DFT results

With transition-state theory on RPBE with r2SCAN+rVV10's prefactor, we obtain for an isolated W adatom on a pseudomorphic Rh monolayer on Ir(111) (remark: not checked against measurements; the added element's arrangement is assumed) a hopping rate per path in the easiest direction at 25 °C of 4000 s⁻¹, a hopping rate per path in the easiest direction at 100 °C of 240000 s⁻¹, a hopping rate per path in the easiest direction at 250 °C of 2.6e+07 s⁻¹ and a hopping rate per path in the easiest direction at 400 °C of 3.4e+08 s⁻¹.

Calculations on Cr_1 on Ru(0001) with transition-state theory on r2SCAN+rVV10 (remark: this method missed its lab check on barriers; functionals disagree on its spin) yield a hopping rate per path in the easiest direction at 25 °C of 4.8e+09 s⁻¹, a hopping rate per path in the easiest direction at 100 °C of 1.7e+10 s⁻¹ and a hopping rate per path in the easiest direction at 250 °C of 7.1e+10 s⁻¹.

With transition-state theory on PBEsol with r2SCAN+rVV10's prefactor, we obtain for Cr_1 on Ag(111) (remark: the same calculation in r2SCAN+rVV10 missed its lab check on barriers; only a scale, as the barrier is under 3 kT) a hopping rate per path in the easiest direction at 25 °C of 2.7e+11 s⁻¹, a hopping rate per path in the easiest direction at 100 °C of 3.9e+11 s⁻¹, a hopping rate per path in the easiest direction at 250 °C of 5.8e+11 s⁻¹ and a hopping rate per path in the easiest direction at 400 °C of 7.3e+11 s⁻¹.

Calculations on an isolated titanium adatom on the (110) surface of copper subjected to 3% tensile biaxial strain with transition-state theory on RPBE with r2SCAN+rVV10's prefactor (remark: not checked against measurements; the adatom is metastable, as it's lower once it enters or rearranges the surface; only a scale, as the barrier is under 3 kT) yield a hopping rate per path in the easiest direction at 400 °C of 1.9e+11 s⁻¹.

Calculations on a single Ni adatom on Rh(111) with transition-state theory on PBEsol (remark: the same calculation in r2SCAN+rVV10 missed its lab check on barriers; only a scale, as the barrier is under 3 kT) yield a hopping rate per path in the easiest direction at 400 °C of 1.9e+11 s⁻¹.

With transition-state theory on RPBE with r2SCAN+rVV10's prefactor, we obtain for Hf_1 on Pt(100) (remark: the same calculation in r2SCAN+rVV10 missed its lab check on barriers) a hopping rate per path in the easiest direction at 25 °C of 2.6e-14 s⁻¹, a hopping rate per path in the easiest direction at 100 °C of 4.3e-09 s⁻¹, a hopping rate per path in the easiest direction at 250 °C of 0.0038 s⁻¹ and a hopping rate per path in the easiest direction at 400 °C of 7.6 s⁻¹.